When the reaction HCOOH* → COOH* + H* on Ru(0001) precovered with 1.3 PhEt per nm² (1.59 nm² cell, PhEt: ethylbenzene) is calculated with harmonic transition-state theory on optB88-vdW//rev-vdW-DF2 (remark: the same calculation in rev-vdW-DF2 missed its lab check on clean surfaces' barriers; any barrier to entering the layer is left out), the common logarithm of the reaction probability per surface collision from the gas phase at 300 °C, layer blocking not included is -0.2.